Computed values

At the PBE level, the hexagonal close-packed Ru (10-10) surface (11.8 Å film) shows a density of states within about 0.2 eV of the Fermi energy of 1.209 states/eV per atom.

According to PBE, TaRuNiAl [#99] has a density of states within about 0.2 eV of the Fermi energy of 0.914 states/eV per atom and a mean Fermi velocity ⟨vF⟩ of 2.993 10⁵ m/s.

According to LDA, a film, in (10-10) orientation, of Ta2NbP3 (about 10 Å thick ({11-20} on the underlying hexagonal axes)) has a density of states within about 0.2 eV of the Fermi energy of 0.491 states/eV per atom.

According to LDA, CoCuAl [#216] has a density of states within about 0.2 eV of the Fermi energy of 0.851 states/eV per atom, a mean Fermi velocity ⟨vF⟩ of 2.951 10⁵ m/s and a highest spin moment of any atom of 0.000 μB.